Calculated properties

| Compound | Symmetry | Case | measured | Theory | Remark | Result |
|---|---|---|---|---|---|---|
| Fe2Ni3 | - | (100) film, about 7 Å thick ({211} on the underlying cubic axes), with Pt for the outermost Ni | - | r²SCAN | - | net magnetization 1.6 μB per atom |
| intermetallic RuCuAl4 | I422 | - | - | DFT-LDA | doubtful: it includes the strain energy of another functional's geometry | ΔHf -0.3 eV per atom |
| Ruddlesden-Popper Ba2O4Pb | - | - | - | PBE+D3(BJ) | doubtful: it includes the strain energy of another functional's geometry | ΔHf -2.1 eV per atom |
| Ga2NP(11-20) slab | R3m | 7.1-Å-thick slab | - | GGA-PBE | - | ionization potential (IP) 5.3 eV |
| tantalum niobium nitride (Ta2NbN3) | P-62m | (10-10)-oriented surface, 18.0-Å-thick slab | - | GGA-PBEsol | - | E_surf 3.5 J/m² |
| chromium sulfide (CrS2) | I-42d | (1 1 0)-oriented surface, 7.2-Å-thick slab | - | DFT-LDA | doubtful: it includes the strain energy of another functional's geometry | E_surf 0.0 J/m² |
| indium aluminum oxide (InAlO3) | R3c | Al_In× defect, supercell size: 40 atoms | - | GGA-PBE | - | average outward relaxation of the first-neighbor shell around the defect -0.165 Å; maximum displacement of a host atom from its unrelaxed position 0.232 Å |
| EuF2 | Fm-3m | - | - | GGA-PBEsol | - | DOS near EF (about ±0.4 eV) 0.362 states/eV per atom; spin polarization ratio near the Fermi energy 92.06 %; max. atomic spin moment ms 6.663 μB |
| intermetallic RuCoAl | I4mm | - | - | GGA-PBEsol | doubtful | DOS near EF (about ±0.2 eV) 0.817 states/eV per atom |
| Si3C2 | R-3m | neutral F interstitial, 40-atom cell | - | GGA-PBE | - | maximum displacement of a host atom from its unrelaxed position 0.079 Å |
| intermetallic Ru2CuAl6(1 0 0) slab | C2/m | 8.4-Å-thick slab | - | r²SCAN | - | E_surf 1.7 J/m² |
| BaSSe | Cc | - | - | GGA-PBE | - | frequency of the lowest Γ-point optical mode (negative values denote imaginary frequencies) 51.72 cm^-1 |
| Sb2SeTe2 | R3m | sheet, 1 layer | - | PBE+D3(BJ) | - | hole effective mass (harmonic mean over directions) 0.306 mₑ |
| Li2ZrN2 | P-3m1 | - | - | PET-OMAD-S (machine-learned potential) | - | ΔHf -1.3 eV per atom |
| Ge2O8SiSn | Cmm2 | V_Ge× defect (site 1 of 2), 24 atoms per supercell, pure elements as reference | - | PW91 | doubtful: it includes the strain energy of another functional's geometry | formation enthalpy 10.1 eV |
| gallium aluminum phosphide (GaAl2P3) | Cc | (0 1 0)-oriented surface, 11.7-Å-thick slab | - | PBE+D3(BJ) | - | ionization potential (IP) 5.6 eV |
| lithium iron germanide (LiFe6Ge4) | R-3m | (0001)-oriented surface, 12.7-Å-thick slab | - | GGA-PBEsol | not the ground state | net magnetization 0.9 μB per atom |
| SbTe4V(1 0 0) slab | Pmn21 | 3.6-Å-thick slab | - | GGA-PBEsol | - | ionization potential (IP) 5.0 eV |
| LaPt3Si | Pm | neutral Si vacancy, 30-atom cell | - | r²SCAN | - | DOS near EF (about ±0.4 eV) 0.376 states/eV per atom |
| magnesium scandium aluminum oxide (MgScAlO4) | R3m | (11-20)-oriented surface, 6.5-Å-thick slab | - | HSE | - | EA 1.7 eV |
| InScAlN3 | Cm | - | - | GGA-PBEsol | - | hole effective mass (harmonic mean over directions) 0.684 mₑ |
| zirconium hafnium titanium oxide (ZrHf2TiO8) | C222 | - | - | GGA-PBE | - | mean atomic volume 14 Å3/atom |
| alpha-SnS | Pnma | - | formation enthalpy -24 kcal/mol (herzenbergite) | GGA-PBE | - | ΔHf -0.5 eV per atom |
| intermetallic Pt3Hg | Pm-3m | Au_Hg defect, on 1 of 8 sublattice sites | - | LAK | - | DOS near EF (about ±0.4 eV) 0.833 states/eV per atom |